Computed values

When Be2Si2As3P in C2 (at 600 K) is calculated with r2SCAN meta-GGA, the κ_lat is 37 W/(m·K), the phonon thermal conductivity of the isotopically pure crystal is 37 W/(m·K), the lattice thermal conductivity at a crystallite size of 100 nm is 13 W/(m·K), the phononic thermal diffusivity is 17 mm²/s, the isochoric heat capacity Cv is 2.13 MJ/(m³ K) and the specific-heat-weighted anharmonic phonon linewidth in percent of frequency is 0.76. When monoclinic Ca₂Bi₂O₂Se₃ in C2/m is calculated with HSE06 with spin–orbit coupling, the undoped Seebeck coefficient at 600 K is 138 uV/K and the undoped Seebeck coefficient at 900 K is 140 uV/K. We ran r2SCAN meta-GGA on Lu3NbO7 in P-1 and found that its strongest IR peak position is 387 cm^-1, its infrared intensity IIR of the strongest IR-active phonon is 1183 km/mol, its ΣI_IR is 12944 km/mol and its max. polar LO freq. is 756 cm^-1. When Na2Cr2TiS6 in C2/m (at 600 K) is calculated with r2SCAN meta-GGA, the cubic-to-harmonic force ratio in percent at classical thermal displacements is 26, the percentage contribution of four-phonon processes to the scattering of heat-carrying phonons is 18 and the wave-like tunneling share of κL in percent is 24. We ran HSE06 with spin–orbit coupling on electrons in LiAgV2O4F4 in P2/c (remark: The electrons are so heavy that they may hop rather than move in bands, which the calculation assumes) and found that its S at carrier concentration 1e+18 cm⁻³ and T = 600 K is -855 uV/K, its S at carrier concentration 1e+19 cm⁻³ and T = 600 K is -656 uV/K, its S at carrier concentration 1e+20 cm⁻³ and T = 600 K is -458 uV/K and its S at carrier concentration 1e+21 cm⁻³ and T = 600 K is -256 uV/K. We ran r2SCAN meta-GGA on SrCa3IrO6 in C2 and found that its 1D u_rms(Sr) at 298 K is 0.075 Å, its 1D u_rms(Ca) at 298 K is 0.084 Å, its 1D u_rms(Ir) at 298 K is 0.058 Å and its 1D u_rms(O) at 298 K is 0.088 Å. We ran r2SCAN meta-GGA on 4H-AlN in P63mc (at 300 K) and found that its median MFP of heat-carrying phonons is 190 nm, its median speed of heat-carrying phonons is 5.9 km/s and its τ_median of heat-conducting phonons is 30 ps. We ran HSE06 with spin–orbit coupling on mobile electrons in hexagonal SnTa₃S₆ in P6₃/mcm and found that its S at carrier concentration 1e+18 cm⁻³ and T = 600 K is 19 uV/K, its S at carrier concentration 1e+19 cm⁻³ and T = 600 K is 19 uV/K, its S at carrier concentration 1e+20 cm⁻³ and T = 600 K is 20 uV/K and its S at carrier concentration 1e+21 cm⁻³ and T = 600 K is 25 uV/K.